Computed values

We ran r²SCAN on Zr4Ni5Ag3Sn4 in P-43m and found that its DOS near EF (about ±0.4 eV) is 0.352 states/eV per atom. We ran HSE on orthorhombic Cr2 In1 Mo3 V6 in #71 (at 3 GPa) and found that its DOS near EF (about ±0.4 eV) is 0.543 states/eV per atom. We ran GGA-PBEsol on tetragonal Al1 Au10 In1 Mn2 in #139 (no spin) and found that its DOS near EF (about ±0.4 eV) is 1.324 states/eV per atom and its total energy relative to the ferromagnetically initialized calculation is 1997 meV per Mn atom. When FePtPd2 in P3m1 (spins parallel) is calculated with optB86b-vdW, the DOS near EF (about ±0.4 eV) is 1.008 states/eV per atom, the spin polarisation near the Fermi level is -10.26 % and the largest on-site spin moment is 2.916 μB.